Calculated properties

| crystal | system | functional | remark | result |
|---|---|---|---|---|
| amorphous InZnO_x (In/Zn = 2/1) | O atom (bonded to 3 In; to 2 In and 1 Zn without the defect; 1.90 Å from the defect) at an O vacancy (charge +2; the missing O was bonded to 3 In; nearest metals In at 2.0 Å, In at 2.0 Å, In at 2.2 Å, In at 3.4 Å and In at 3.4 Å) | r2SCAN | such values missed their lab check; a learned potential made the glass | C_Q (e²qQ/h) of ¹⁷O 5.96 MHz; ηQ 0.69 |
| CH3CHOH adsorbed on the (110) face of molybdenum already covered with 2.3 cyclopentadienyl ligands per square nanometer | surface cell area 1.75 nm² | RPBE//rev-vdW-DF2 | the same calculation in rev-vdW-DF2 missed its lab check on clean surfaces; the clean surface's cell may differ in width | shift in adsorption energy vs. the clean surface (positive if weaker) 0.54 eV |
| pre-reaction complex of the gas-phase ligand exchange TaH2(CH3O)3 + BH3 → TaH3(CH3O)2 + BH2OCH3 | in the singlet electronic state | ωB97X-D3(BJ) | - | S − ΣS(free reactants) at 298 K, 1 bar -160.6 J/(mol K); internuclear distance R(Ta–B) of the additional bond between the two reactant fragments 2.50 Å; Ta-B MBO (additional reactant–reactant bond) 0.38; internuclear distance R(H–B) of the additional bond between the two reactant fragments 1.26 Å; H-B MBO (additional reactant–reactant bond) 0.62; Hirshfeld group charge Q of the atoms originating from the first reactant 0.28 e |
| In-Ga-Zn oxide (amorphous, 3:2:1 metal atomic ratio) | O atom (bonded to 1 In, 2 Ga and 1 Zn; 3.33 Å from the defect) at interstitial H (charge +1; as a hydroxyl; nearest metals Ga at 2.4 Å, Zn at 2.5 Å, Ga at 2.8 Å, Zn at 2.9 Å and Ga at 3.1 Å) | HSE06 on r²SCAN geometries | such values missed their lab check; a learned potential made the glass | C_Q (e²qQ/h) of ¹⁷O -2.26 MHz |